DFT results

formula & symmetry & theory & result \\
\hline
CaZn2P2 & P-3m1 & DFT (r2SCAN) & volumetric mass density 4.07 g/cm^3; energy above the convex hull of competing phases -104 meV per atom; atomisation energy per atom 3.21 eV per atom \\
Er2CuAl3 & R-3m, rhombohedral & DFT (r2SCAN) & volumetric mass density 7.09 g/cm^3; energy above the convex hull of competing phases 26 meV per atom; density of states at the Fermi level 0.55 per eV per atom \\